Simulation summary

Compound & Space group & System & Theory & Remark & Result \\
\hline
TaPt2S3Se3 & Cm & sheet, 2 layers & r²SCAN & - & DOS within ~0.2 eV of E$_{F}$ 0.493 states/eV per atom \\
La$_{2}$Rh$_{2}$Pd & P4/mbm & (100)-oriented surface, 11.0 Å slab & PBEsol & - & DOS within ~0.2 eV of E$_{F}$ 0.415 states/eV per atom \\
AuSnSb & P2$_{1}$3 & (001)-oriented surface, 10.0 Å slab & r²SCAN & - & DOS within ~0.2 eV of E$_{F}$ 0.307 states/eV per atom \\
Co$_{2}$Ag & P$\bar{3}$m1 & - & r²SCAN & - & DOS within ~0.2 eV of E$_{F}$ 0.630 states/eV per atom; DOS spin polarization near E$_{F}$ -57.39 %; largest local spin magnetic moment μ$_{spin}$ 1.995 μB \\
gallium (Ga) & - & (010) slab, ca. 12 Å thick & r²SCAN & doubtful & DOS within ~0.2 eV of E$_{F}$ 0.382 states/eV per atom \\
Y$_{6}$Bi$_{5}$Te & C2/m & (010)-oriented surface, 19.8 Å slab & LDA & - & DOS within ~0.2 eV of E$_{F}$ 0.352 states/eV per atom \\
ZrNi$_{2}$Si$_{2}$ & I4/mmm & (100)-oriented surface, 9.3 Å slab & vdW-DF-cx & - & DOS within ~0.2 eV of E$_{F}$ 0.715 states/eV per atom \\
PdGaF$_{6}$ & P$\bar{1}$ & - & MS-PBEl & - & DOS within ~0.2 eV of E$_{F}$ 0.589 states/eV per atom \\
Sr$_{2}$MgAu & P4/mmm & (110)-oriented surface, 13.4 Å slab & r²SCAN+SOC & doubtful & DOS within ~0.2 eV of E$_{F}$ 0.872 states/eV per atom \\
NbRh & P2/m & (001)-oriented surface, 4.5 Å slab & PBEsol & - & DOS within ~0.2 eV of E$_{F}$ 1.311 states/eV per atom \\
CaZn$_{3}$Ga & I4mm & (100)-oriented surface, 6.3 Å slab & r²SCAN+rVV10 & - & DOS within ~0.2 eV of E$_{F}$ 0.527 states/eV per atom \\
Ti$_{5}$Ru$_{3}$ & P4/mmm & (110)-oriented surface, 8.6 Å slab & HSE06 & - & DOS within ~0.2 eV of E$_{F}$ 0.449 states/eV per atom \\
Hf3Ir3GaGe2 & P-62m & (10-10) surface, 22.5 Å film & PBEsol & - & DOS within ~0.2 eV of E$_{F}$ 0.452 states/eV per atom \\
Ti$_{2}$RhS$_{4}$ & C2/m & (110)-oriented surface, 9.7 Å slab & LDA & - & DOS within ~0.2 eV of E$_{F}$ 0.487 states/eV per atom \\
Mn$_{3}$Co$_{4}$Ga & I4/mmm & (100)-oriented surface, 9.9 Å slab & PBEsol & - & DOS within ~0.2 eV of E$_{F}$ 0.952 states/eV per atom; DOS spin polarization near E$_{F}$ 37.61 %; largest local spin magnetic moment μ$_{spin}$ 3.207 μB \\
ScAgGe & P-6m2 & (11-20) surface, 4.3 Å film & r²SCAN & - & DOS within ~0.2 eV of E$_{F}$ 0.608 states/eV per atom \\
IrCuB & Fdd2 & (010)-oriented surface, 9.9 Å slab & PBEsol & - & DOS within ~0.2 eV of E$_{F}$ 0.291 states/eV per atom \\
YbZnPb & P6$_{3}$mc & (10$\bar{1}$0)-oriented surface, 4.1 Å slab & GAM & doubtful & DOS within ~0.2 eV of E$_{F}$ 0.716 states/eV per atom \\
HfTa$_{2}$MoC$_{3}$ & R3m & - & HSE06 & - & DOS within ~0.2 eV of E$_{F}$ 0.116 states/eV per atom \\
MgNiIn & Pnma & (100) surface, 8.5 Å film & LDA & - & DOS within ~0.2 eV of E$_{F}$ 0.709 states/eV per atom \\
ScRuPtSn & I-4m2 & - & PBEsol & - & DOS within ~0.2 eV of E$_{F}$ 0.266 states/eV per atom; Fermi-surface average of v$_{F}$ 7.359 10⁵ m/s; shear modulus (VRH average) 84.37 GPa; Hill-averaged Young's modulus 219.1 GPa; elastic stiffness constant C$_{11}$ 267.6 GPa; elastic stiffness constant C$_{12}$ 134.7 GPa \\
Ca$_{3}$IrIn$_{3}$Ge$_{2}$ & P$\bar{6}$2m & (10$\bar{1}$0)-oriented surface, 12.6 Å slab & optB88-vdW & - & DOS within ~0.2 eV of E$_{F}$ 0.613 states/eV per atom \\
PtPdSi$_{2}$ & Pmc2$_{1}$ & (010)-oriented surface, 6.0 Å slab & PBEsol & - & DOS within ~0.2 eV of E$_{F}$ 0.550 states/eV per atom \\
Sc$_{8}$C$_{2}$N$_{3}$ & C2/m & (110)-oriented surface, 16.6 Å slab & r²SCAN & - & DOS within ~0.2 eV of E$_{F}$ 0.620 states/eV per atom \\
Sr5AgZn4 & P4/mmm & (101) surface, 7.5 Å film & HISS & - & DOS within ~0.2 eV of E$_{F}$ 0.678 states/eV per atom \\
BaPdCuGa2 & P4/nmm & (110) surface, 4.4 Å film & LDA & - & DOS within ~0.2 eV of E$_{F}$ 0.452 states/eV per atom \\
LaZrTe$_{3}$ & C2/m & (001)-oriented surface, 9.4 Å slab & N12 & - & DOS within ~0.2 eV of E$_{F}$ 0.647 states/eV per atom \\
Rh3Pd & P4/mmm & (110) surface, 3.8 Å film & r²SCAN & - & DOS within ~0.2 eV of E$_{F}$ 2.285 states/eV per atom \\
CoNiZnGe & F-43m & - & r²SCAN & - & DOS within ~0.2 eV of E$_{F}$ 0.261 states/eV per atom; Fermi-surface average of v$_{F}$ 7.783 10⁵ m/s; DOS spin polarization near E$_{F}$ 17.49 %; largest local spin magnetic moment μ$_{spin}$ 1.249 μB \\
L12 TiPt3 & Pm-3m & (311) surface, 4.7 Å film & PBEsol & - & DOS within ~0.2 eV of E$_{F}$ 0.645 states/eV per atom \\
Ti$_{2}$NbC & C2/m & (010)-oriented surface, 10.6 Å slab & PBEsol & - & DOS within ~0.2 eV of E$_{F}$ 0.955 states/eV per atom \\
HfZrN2 & Pmmn & (100) surface, 14.1 Å film & PBEsol & - & DOS within ~0.2 eV of E$_{F}$ 0.440 states/eV per atom \\